Calculated properties

According to r2SCAN, SnVZr (I4/mmm) has a principal EFG component V_zz at the Zr site of -3.38 ×10²¹ V/m², a (V_xx − V_yy)/V_zz at the Zr site of 0.00, a magnitude of the Zr quadrupole coupling constant of 14.4 MHz, a highest nuclear quadrupole resonance frequency of zirconium of 4.31 MHz, a principal EFG component V_zz at the V site of -0.52 ×10²¹ V/m² and a (V_xx − V_yy)/V_zz at the V site of 0.11.
At the r²SCAN+rVV10 shifted to the HSE06 gap level, DyFrTe4 (P4/nbm) shows a static index of refraction (electronic only) of 2.96, an electronic contribution to the dielectric constant of 8.78, a RI at 589 nm of 3.93, an optical birefringence (λ → ∞) of 0.789, a birefringence value (Δn) at λ = 589 nm of 1.807 and an optical absorption edge at 1 μm⁻¹ (direct transitions only) of 1.93 eV.